Computed values

[LAK] Cu3ScIn2O6 [C2/m] (remark: doubtful: it includes the strain energy of another functional's geometry): ΔE_mix vs. R-3m CuInO2 and R-3m CuScO2 = 16.84 meV atom⁻¹